When N ingress at the Sc-terminated (010) face of ScSi (axes c < a < b, the most weakly bound atom of an adsorbed layer of 5.2 N atoms/nm² (3 per cell), with the others left on the surface, from its most stable site up to 2.15 Å deep to that 2.15 to 4.3 Å deep) is calculated with RPBE on rescaled rev-vdW-DF2 geometries (remark: not checked against measurements; not the effective barrier, as the route passes a lower minimum that would trap the atom), the saddle-point energy relative to the initial site, ZPE not included is 0.61 eV. When outward diffusion of F at the Ru/Si-terminated CsCl-type RuSi(110) surface (the most weakly bound atom of an adsorbed layer of 9.6 F atoms/nm² (7 per cell), with the others left on the surface, from its most stable site up to 2.15 Å deep to that on the surface) is calculated with BEEF-vdW on rescaled rev-vdW-DF2 geometries (remark: not checked against measurements; a host atom moved far off its site; metastable, as a structure with a displaced host atom lies over 1 eV lower; the saddle leads to a state with a displaced host atom; not the effective barrier, as the route passes a lower minimum that would trap the atom), the saddle-point energy relative to the initial site, ZPE not included is 0.21 eV. When near-surface outward diffusion of atomic O in the Al-terminated Al3Ta(110) slab (the most weakly bound atom of an adsorbed layer of 4.3 O atoms/nm² (3 per cell), with the others left on the surface, from its most stable site 2.15 to 5 Å deep to that up to 2.15 Å deep) is calculated with rev-vdW-DF2 (remark: not checked against measurements; not the effective barrier, as the route passes a lower minimum that would trap the atom), the saddle-point energy relative to the initial site, ZPE not included is 0.38 eV. When out-diffusion of fluorine at the (110) face of tungsten (1.8 F atoms/nm², from its most stable site 2.15 to 4.3 Å deep to that up to 2.15 Å deep) is calculated with BEEF-vdW on rescaled rev-vdW-DF2 geometries (remark: not checked against measurements; not the effective barrier, as the route passes a lower minimum that would trap the atom), the saddle-point energy relative to the initial site, ZPE not included is 0.91 eV.